Calculated properties

* hexagonal ordered Rb₀.₅Cs₀.₅ScS₂ (P6̄m2, No. 187): HSE06 calculated smallest valence-to-conduction band gap at the same k-point 3.638 eV
* triclinic CH₈N₄O₄S (P1̄, No. 2): DD-r2SCANH calculated smallest valence-to-conduction band gap at the same k-point 9.630 eV
* monoclinic C₆HF₅O (Cc, No. 9), uniaxially strained by -1% along [100]: r2SCAN+D3(BJ) calculated smallest valence-to-conduction band gap at the same k-point 3.325 eV
* SeO2 (P42/mbc): M11 calculated smallest valence-to-conduction band gap at the same k-point 10.73 eV
* tetragonal CHN (I4mm, No. 107), at 2 gigapascals: PBEsol+D3 calculated smallest valence-to-conduction band gap at the same k-point 6.552 eV
* tetragonal MgLa₂BaS₅ (I4/mcm, No. 140), uniaxially strained by -2% along [110]: PBEsol calculated smallest valence-to-conduction band gap at the same k-point 1.226 eV
* rhombohedral RhNaS₂ (R3̄m, No. 166): r2SCAN calculated smallest valence-to-conduction band gap at the same k-point 1.335 eV
* orthorhombic SNF₃ (Pnma, No. 62): HSE06+D3(BJ) calculated smallest valence-to-conduction band gap at the same k-point 6.076 eV
* triclinic C₂₈H₁₅N₅ (P1̄, No. 2), at 1 gigapascals: HSE06+D3(BJ) (remark: doubtful) calculated smallest valence-to-conduction band gap at the same k-point 0.419 eV
* tetragonal ordered BeGe₀.₅Si₀.₅Sb₂ (I4̄, No. 82): r2SCAN calculated smallest valence-to-conduction band gap at the same k-point 0.778 eV
* monoclinic Sn₂ZrS₄Se₂ (Cm, No. 8): HSE06+D3 calculated smallest valence-to-conduction band gap at the same k-point 1.919 eV, hole conductivity effective mass (directional harmonic mean) 0.439 m_e
* tetragonal Al₂CuAgS₄ (I4̄2m, No. 121): r2SCAN calculated smallest valence-to-conduction band gap at the same k-point 1.848 eV
* orthorhombic ordered Ga₀.₅Al₀.₅P₀.₅As₀.₅ (Pmm2, No. 25), +2.25% biaxial (100) strain at constant perpendicular cell length: GW (G₀W₀@r2SCAN) calculated smallest valence-to-conduction band gap at the same k-point 2.184 eV
* rhombohedral Sr₂SeI₂ (R3̄m, No. 166): HSE06+D3 calculated smallest valence-to-conduction band gap at the same k-point 4.402 eV, Hill shear modulus 7.91 GPa, aggregate Young's modulus Y (VRH) 19.99 GPa, stiffness matrix element C11 39.38 GPa, stiffness matrix element C12 9.94 GPa, stiffness matrix element C13 6.41 GPa
* C4H9NO4Se (Pc), at 3 GPa: HISS calculated smallest valence-to-conduction band gap at the same k-point 5.692 eV, hole conductivity effective mass (directional harmonic mean) 1.569 m_e
* rhombohedral AlIn₆As₇ (R3m, No. 160): GW (G₀W₀@r2SCAN) calculated smallest valence-to-conduction band gap at the same k-point 0.598 eV
* SrMgSn2O6 (R3), on the lattice of MgCdSn2O6: vdW-DF-cx calculated smallest valence-to-conduction band gap at the same k-point 2.966 eV
* Sn2Ge5Se3Te4 (Cm), +2% biaxial strain in the (100) plane: evGW@r2SCAN calculated smallest valence-to-conduction band gap at the same k-point 0.226 eV
* trigonal Bi₂CN₂O₂ (P3̄m1, No. 164): HSE06 calculated smallest valence-to-conduction band gap at the same k-point 3.300 eV, hole conductivity effective mass (directional harmonic mean) 0.950 m_e, 50th-percentile optical transition energy 6.505 eV
* monoclinic C₁₀H₈BrN₃O₂ (P2₁/m, No. 11), biaxial ε∥ = -1%, (001) plane: TPSSh calculated smallest valence-to-conduction band gap at the same k-point 3.137 eV
* rhombohedral Al₃B₄N₇ (R3m, No. 160), uniaxially strained by +1% along [112̄0]: PBEsol calculated smallest valence-to-conduction band gap at the same k-point 3.813 eV
* SnGeO4 (I-4m2): M08-HX calculated smallest valence-to-conduction band gap at the same k-point 7.929 eV
* Mg2AgAlTe4 (I-42m), -1% biaxial strain in the (100) plane: HSE06 calculated smallest valence-to-conduction band gap at the same k-point 2.644 eV, hole conductivity effective mass (directional harmonic mean) 0.473 m_e, strain energy 0.612 meV per atom, half-trace of the in-plane stress tensor (compression negative) -0.459 GPa
* trigonal LaCaNaBr₆ (P3, No. 143), in the NaSrLaBr₆ lattice: evGW0@r2SCAN calculated smallest valence-to-conduction band gap at the same k-point 6.690 eV
* K2PdO2 (Immm): revTPSS calculated smallest valence-to-conduction band gap at the same k-point 1.787 eV
* BiSH (P3m1): HSEsol (remark: doubtful: the gap is so narrow that the bands may be crossed or inverted) calculated smallest valence-to-conduction band gap at the same k-point 1.509 eV
* S (P21/c), at 1.5 GPa: r2SCAN+D3(BJ) calculated smallest valence-to-conduction band gap at the same k-point 2.264 eV
* chalcopyrite ZnSiAs2 (I-42d), +3.6% uniaxial strain along [001], other dimensions held: HSE06 calculated smallest valence-to-conduction band gap at the same k-point 1.799 eV, hole conductivity effective mass (directional harmonic mean) 0.185 m_e, strain energy 9.582 meV per atom, axial stress under uniaxial loading (tensile positive) 4.095 GPa [experiment: unstrained ZnSiAs2 (I-42d): smallest direct gap 2.12 eV (300 K, reflectance spectra)]
* SrAg2GeS4 (Pmn21), +3% biaxial strain in the (100) plane: PBEsol calculated smallest valence-to-conduction band gap at the same k-point 1.423 eV
* monoclinic Cd₂CaCs₂S₄ (C2/m, No. 12): optB88-vdW calculated smallest valence-to-conduction band gap at the same k-point 1.905 eV
* triclinic C₂₀H₁₈F₂N₂O₄ (P1̄, No. 2), at 1 gigapascals: PBEsol+D3 calculated smallest valence-to-conduction band gap at the same k-point 1.207 eV
* cubic NaCs₂SbF₆ (Fm3̄m, No. 225): LDA calculated smallest valence-to-conduction band gap at the same k-point 4.270 eV